At the r²SCAN level, a neutral O interstitial in stishovite (SiO2) (P42/mnm) (24-atom supercell, Si-rich conditions) (remark: doubtful: it includes the strain energy of another functional's geometry) shows a defect formation enthalpy ΔHf of 10.09 eV.
At the MACE-MPA-0+D3(BJ) (machine-learned potential) level, a neutral S-on-Ge antisite in a sheet of GeS (32-atom cell, Ge-rich) shows a defect formation enthalpy ΔHf of 1.92 eV.
At the PET-OMat-S (machine-learned potential) level, a neutral S vacancy (next to 3 V) in WVS4 (P-6m2) (24 atoms per supercell, pure elements as reference) (remark: doubtful: it includes the strain energy of another functional's geometry) shows a defect formation enthalpy ΔHf of 1.67 eV.
According to PBE, a neutral Pd vacancy in L10 PdPt (32-atom supercell, Pd-rich conditions) has a defect formation enthalpy ΔHf of 1.02 eV.